AuCu2Sn3 in P-3m1, (10-10) surface, 7.3 Å film by PBEsol -> surface energy γ 0.91 J m⁻²
Mg2Si in P-62m by r2SCAN -> density of states within about 0.4 eV of the Fermi energy 0.196 states/eV per atom
SrBi2O6 in P6_3/mcm, hexagonal, neutral Bi vacancy defect (Vac_Bi), 36-atom host supercell by r2SCAN -> theoretical largest spacing between adjacent energy levels near the Fermi level 0.835 eV, theoretical gap between the highest occupied and lowest unoccupied levels 0.835 eV; vs measured: undoped SrBi2O6 (P-31m): optical gap 2.0 eV (diffuse reflectance)
cubic Sc2O3 in Ia-3, Gd substituting for Sc (site 1 of 2), 1 in 16 by PBEsol+SOC -> net spin magnetisation per cell 6.954 Bohr magnetons, largest atomic spin magnetic moment 6.712 Bohr magnetons, max. abs. orbital moment on a single atom 0.019 Bohr magnetons
RbAu2PSe4 (010) in I222, orthorhombic, film 12.0 angstroms in thickness by r2SCAN -> surface energy γ 0.11 J m⁻²
HfNbMn2 in Fm-3m by SevenNet-0 (machine-learned potential) (remark: without LO-TO splitting) -> top zone-centre optical mode 165 cm⁻¹
WMo2Ru3 in P-6m2, hexagonal, neutral Mo on the W site (Mo_W), 54-atom host supercell by r2SCAN -> density of states within about 0.4 eV of the Fermi energy 0.868 states/eV per atom
Mo3Zn2N (001) in P4_132, cubic, film 10.1 angstroms in thickness by HISS -> theoretical energy gap 0.00 eV